Simulation summary

rev-vdW-DF2 run on cyclo[CH(CH₂CH₃)CH₂CH₂CH₂CH₂] ring on Ni-terminated Ni₂Si(100), δ phase, axes ordered b < a < c finished: shortest bond from adsorbate H to surface Ni = 1.77 Å, longest C-C bond length within the adsorbate = 1.55 Å, C-H bond length within the adsorbate = 1.14 Å
r²SCAN+rVV10 run on H₂ adsorbed on the clean NiAl(110) surface, molecular adsorption, coverage 1.08 nm⁻² finished: shortest bond from adsorbate H to surface Ni = 1.60 Å, largest change in H-H bond length on adsorption = 0.128 Å